one adsorbed Ir atom at a B-type step (triangular microfacet) of Ir(111) with an alternating Ir–Ti step edge; transition-state theory on r2SCAN+rVV10 (remark: this method missed its lab check on barriers; the adatom is metastable, as it's lower once it enters or rearranges the surface; the program warned about an electronic state; the added element's arrangement is assumed; the prefactor is assumed, and may be tenfold off); exchange rate per path for step descent at 25 °C 6e+10 s⁻¹; exchange rate per path for step descent at 100 °C 1.3e+11 s⁻¹
single Cu adatom at an Ta-substituted A-type step of Cu(111), with every second edge atom replaced by Ta; transition-state theory on PBEsol with r2SCAN+rVV10's prefactor (remark: the same calculation in r2SCAN+rVV10 missed its lab check on barriers; the added element's arrangement is assumed; the prefactor is assumed, and may be tenfold off); exchange rate per path for step descent at 25 °C 9.2e+10 s⁻¹